1. Bi4GeTe7 [P-3m1], Bi vacancy, site 2d at 1/3 2/3 0.15: r²SCAN+rVV10 with HSE06 band edges ε(+1/-3) − Ev 0.19 eV, Ec − ε(+1/-3) 0.77 eV
2. rutile GeO2 [P42/mnm], N on O's site next to Si on Ge's site: r²SCAN (remark: N_O–Si_Ge(+5) may not be converged; N_O–Si_Ge(+4) has rearranged away from the named sites) ε(+5/+4) − Ev -0.52 eV
3. ordered PbZr0.5Ti0.5O3 [R3m, No. 160], H_O center, 9b site (0.17, 0.83, 0.29): r²SCAN with HSE06 band edges ε(+1/0) − Ev 3.23 eV, Ec − ε(+1/0) 0.65 eV
4. 1T-HfSe2 [P-3m1], Al on Hf's site: r²SCAN+rVV10 with HSE06 band edges ε(0/-1) − Ev 0.01 eV, Ec − ε(0/-1) 1.14 eV